DFT results

Lu2ZnHfO6 in P2_1/c by r2SCANh -> magnetic moment 0.0 μB per atom
Rb4Fe3Cl12 in I4/mmm by r2SCAN+U+rVV10 -> heat of formation -1.6 eV atom⁻¹
Ni2FeSbO6 in R3 by HSE06 -> magnetic moment 0.5 μB per atom
Sc2NbB6 in P6/mmm by r2SCAN -> shear elastic modulus 238 GPa, modulus of elasticity 532 GPa
LuYO2I2 in P4mm by rev-vdW-DF2 -> volume per atom 23 A^3/atom
Y2RuIrGa2 in Pmn2_1 by PBE -> bulk modulus 117 GPa
ZrIBr in P2_1/m, gap: HSE06, wavelength: 589, thickness: 500 by an independent-particle absorption spectrum (r2SCAN+rVV10, shifted to HSE06's gap) -> computed optical absorption edge minus bandgap 0.15 eV, spread of the absorption onset energy E_onset between polarisations 0.29 eV, linear absorption coefficient at a wavelength of 589 nm 12.73 per μm, theoretical maximum solar cell efficiency for a film 500 nm thick 18.7 %, n(589 nm) 3.19, birefringence at 589 nm 1.094
K3U4O12 in P4mm by PBEsol+U (remark: with a line 96% as strong at 422 cm⁻¹) -> ν of the most intense IR absorption 492 cm-1
TaVN2 in P-6m2 by r2SCAN -> bulk modulus 347 GPa
Cs2PbSn in Pmmn by HSE06 -> computed Eg^dir 1.53 eV
CsTlOF2 in Cmcm by HSE06 -> volume per atom 23 A^3/atom
BaCoN in P6_3/mmc by r2SCAN+rVV10 -> magnetic moment 0.0 μB per atom
Hf2Ta2Si2O13 in C2 by PBE -> computed Eg^dir 4.05 eV
Li2AuCl3 in R-3m by HSE06 -> computed Eg^dir 4.65 eV
CsFeO2 in I-42d by r2SCAN+U fit to orders -> spin-wave bandwidth (total-energy mapping method) 139 meV, Curie-Weiss temperature from energy mapping -1461 K, magnon velocity vm by energy-mapping analysis 44.4 km/s, molecular-field Néel point (fit to ordered spin states) 1358 K
Cs3SrCa2Bi3 in Pmmn by PBE -> magnetic moment 0.0 μB per atom
Sr3SiO5 (strontium oxyorthosilicate) in P4/ncc by r2SCAN -> magnetic moment 0.0 μB per atom
UCo3B2 in P6/mmm by r2SCAN -> computed Eg 0.0 eV
Cs4Na2Se3 in Cmcm by PBE -> density 3.42 g cm⁻³, formation energy ΔEcp relative to the most competing phases 87 meV atom⁻¹, cohesive energy Ec 2.45 eV atom⁻¹
IrSiAs in Pmn2_1 by HSE06 -> computed Eg 0.3 eV
Ca2Cr5O10 in P-1 by r2SCAN+U -> site magnetic moment (max.) 2.35 μB, spontaneous magnetization 0.00 T, ferromagnetic stabilization energy relative to the lowest competing magnetic order -6.8 meV per magnetic atom
Li6Mn4O7 in R3 by r2SCAN -> heat of formation -1.9 eV atom⁻¹
Hf3Te2 in I4/mmm by r2SCAN+rVV10 -> shear elastic modulus 38 GPa, modulus of elasticity 93 GPa
LaRh2Ga2 in P4/nmm by r2SCAN -> volume per atom 19 A^3/atom
CsPbIO6 in P312 by an optimally tuned hybrid (PBE-based, with a spin-orbit correction) -> computed difference between the minimum direct gap and the fundamental gap with the optimally tuned hybrid functional 0.11 eV
LiPO3 (lithium metaphosphate) in Pbcn by DD-r2SCANH -> smallest vertical gap relative to the band gap Eg, both from DD-r2SCANH 0.00 eV
Li3CuH5 in P4/mbm by r2SCAN -> density 1.96 g cm⁻³, formation energy ΔEcp relative to the most competing phases 124 meV atom⁻¹, cohesive energy Ec 2.44 eV atom⁻¹, electronic density of states at the Fermi level N(EF) 0.20 per eV per atom
CaEu3N2Br2 in Cm by r2SCAN -> magnetic moment 2.6 μB per atom
CdI2-type cobaltous bromide by r2SCAN+rVV10 -> density 5.00 g cm⁻³, formation energy ΔEcp relative to the most competing phases -182 meV atom⁻¹, cohesive energy Ec 3.28 eV atom⁻¹; vs experiment: density = 4.91 g/cm³ (hexagonal, 298 K), cohesive energy = 3.1 eV per atom
chalcopyrite Ga0.5Al0.5As by r2SCAN -> density 4.48 g cm⁻³, formation energy ΔEcp relative to the most competing phases 4 meV atom⁻¹, cohesive energy Ec 3.58 eV atom⁻¹
CsBiF6 in R-3 by an optimally tuned hybrid (PBE-based, with a spin-orbit correction) -> computed difference between the minimum direct gap and the fundamental gap with the optimally tuned hybrid functional 0.30 eV
α-aluminum(III) oxide in R-3c by diffusion Monte Carlo on cohesion (with LDA's fixed nodes) -> diffusion Monte Carlo cohesive energy 6.46 eV atom⁻¹; vs experiment: cohesive energy = 6.342 eV per atom (hexagonal, 0 K)